DFT results

When Mn substituting for Co at the Σ3 (112)[1-10] symmetric tilt grain boundary in fluorite CoSi2 (0.96 solute atoms per nm²) is calculated with r2SCAN (remark: not checked against measurements), the segregation energy from the same sort of site in bulk CoSi$_2$ (negative if bound) at the most stable site is -0.72 eV.